Computed values

| compound | case | functional | remark | result |
|---|---|---|---|---|
| I atom transfer from adsorbed SiBr2I2 to the Si-terminated Mo3Si(110) surface, leaving SiBr2I* | - | optB88-vdW//rev-vdW-DF2 | not checked against measurements | reaction energy (each species adsorbed separately) -0.47 eV |
| ZrO2 with an amorphous structure | reaction Zr-O + NH3 → Zr-NH2 + H-O of one molecule with one Zr-O bond, single 2.03 Å bond picked for low TS energy, attacked Zr 7-fold coordinated by O, leaving O 3-fold coordinated by Zr with its other bonds at 106° and 110° to this one | r2SCAN on r2SCAN+rVV10 geometries | the same calculation in r2SCAN+rVV10 missed its lab check on reaction energies; a learned potential made the glass; other bonds change too; the search is unsure in glasses with a metal; the attacked bond doesn't fully break | reaction energy (from the free gas and the empty glass, negative if favourable) 0.28 eV |
| RhCl(CO)2(a) + BH2(a) → Rh(CO)2(a) + BH2Cl(a) on a Rh(211) surface | - | optB88-vdW//rev-vdW-DF2 | this method puts whole depositions too far uphill | reaction energy (each species adsorbed separately) 0.16 eV |
| Co (0001), bare | reaction MoO2Cl2 → MoO2Cl* + Cl* at a full inhibitor layer of aniline (bound by aniline → C6H6N* + ½ H2; 2.0 per nm²), 1.47 nm² supercell | r2SCAN+rVV10 | not checked against measurements; the inhibitors move aside, over an unknown barrier | reaction energy (from the separated reactants to the adsorbed products) -2.85 eV |
| clean GaN(0001)-2×2 with Ga adatoms | reaction SiH4(g) → SiH3* + H* (dissociative adsorption; SiH3 goes to the Ga adatom and H to the Ga rest atom) at an adatom and the nearest rest atom (bare Ga and bare Ga), 1.05 nm² cell | RPBE//r2SCAN+rVV10 | not checked against measurements; other bonds change too; the product isn't quite the equation's | reaction energy (from the separated reactants to the product) -0.57 eV |
| amorphous Si2N2O (1.7 NH2/nm², 3.4 OH/nm², 3.4 NH/nm²) | reaction O-H* + Hf(NEtMe)4 → O-Hf(NEtMe)3* + HNEtMe (Hf(NEtMe)4 = tetrakis(ethylmethylamido)hafnium), 1.18 nm² supercell | optB88-vdW//r2SCAN+rVV10 | not checked against measurements; its edge-sharing tetrahedra may be unusually reactive; one patch of a glass that a learned potential made; the slab has a lower form | reaction energy (from the separated reactants to the adsorbed products) -2.52 eV; reaction energy (from the separated reactants to the separated products) -1.68 eV; reaction energy (from the separated reactants to the separated products, with the surface annealed) -1.85 eV; desorption energy of the gaseous product 0.83 eV |
| dissociation of adsorbed HF into adsorbed F and H on the Ni-terminated δ-Ni2Si(100) surface (lattice parameters b < a < c) | - | RPBE//rev-vdW-DF2 | not checked against measurements | reaction energy (each species adsorbed separately) -0.70 eV |
| surface reaction CH3NHCH_ads → CH3NHC_ads + H_ads on single-crystal Ir(111) | - | RPBE//rev-vdW-DF2 | not checked against measurements | reaction energy (each species adsorbed separately) -0.39 eV |
| Al(CH3CH(CH2)CH3)F* → Al(CH3CH(CH2)CH3)* + F* on Al-terminated Al3Ta(110) | - | r2SCAN+rVV10//rev-vdW-DF2 | this method puts whole depositions too far uphill | reaction energy (each species adsorbed separately) 0.74 eV |
| surface reaction CH3CNC(ads) + O(ads) → CH2CNC(ads) + OH(ads) on Ru(0001) | - | r2SCAN+rVV10//rev-vdW-DF2 | not checked against measurements | reaction energy (each species adsorbed separately) 0.55 eV |
| H-terminated Si(111) with one H per top-layer Si atom | etch step F2(g) → F (on a further H) + F (on a further Si), with the surface's Si-H parted, which frees HF (the first reaction of F2 near the Si-H end group's bond of (*Si)3SiH), 1.15 nm² surface cell | r2SCAN+rVV10 | not checked against measurements | reaction energy (from the separated reactants to the product) -6.79 eV |
| decomposition of adsorbed Al(CH3)2I to adsorbed Al(CH3)I and adsorbed CH3 on the Mo(111) surface | - | r2SCAN+rVV10//rev-vdW-DF2 | this method puts whole depositions too far uphill | reaction energy (each species adsorbed separately) 0.02 eV |
| scission of surface-bound COOH into surface-bound CO and OH on the Al/Rh termination of RhAl(110) | - | RPBE//rev-vdW-DF2 | not checked against measurements | reaction energy (each species adsorbed separately) -0.84 eV |
| the reaction Ru(acac)3* → Ru(acac)2* + acac* on Al-terminated RuAl(100) | acac: acetylacetonate | r2SCAN+rVV10//rev-vdW-DF2 | this method puts whole depositions too far uphill | reaction energy (each species adsorbed separately) -4.04 eV |
| InF3(01-12) | ligand transfer F* + Hhfac → hfac* + HF, which hands hfac to a top In atom (originally bonded to 6 F), 1.17 nm² cell | rev-vdW-DF2//r2SCAN+rVV10 | not checked against measurements; the product has a lower form | reaction energy (from the separated reactants to the separated products) 0.56 eV; desorption energy of the gaseous product 1.04 eV |
| Cu2O(100) with 5.6 bridging OH per 100 Å² (model for the native oxide on copper) | reaction Hf(NMe2)4 → Hf(NMe2)3* + NMe2* (Hf(NMe2)4 = tetrakis(dimethylamido)hafnium) at a full inhibitor layer of bis(dimethylamino)dimethylsilane (bound by SiMe2(NMe2)2 + H* → SiC4H12N* + C2H7N; 1.4 per nm²), 1.43 nm² supercell | rev-vdW-DF2//r2SCAN+rVV10 | not checked against measurements; in the adsorbed product the ligand only bridges to the surface | reaction energy (from the separated reactants to the adsorbed products) 1.02 eV |